According to r2SCAN, Nb₃TaAs₂P₂ (Cm) has a minimum first-shell coordination distance d_min of Nb of 2.533 angstrom and a longest Nb bond length in the first coordination shell of 2.633 angstrom.
According to HSE06, Mg₃Nb₂O₈ (magnesium niobium oxide) (C2/m) has a minimum first-shell coordination distance d_min of Nb of 1.829 angstrom and a longest Nb bond length in the first coordination shell of 1.910 angstrom.